Computed values

formula; space group; functional; net magnetic moment μ [μB/atom]
Ra2NiN2; I4/mmm; r2SCAN; 0.0
AgInTe; P4/nmm; r2SCAN; 0.0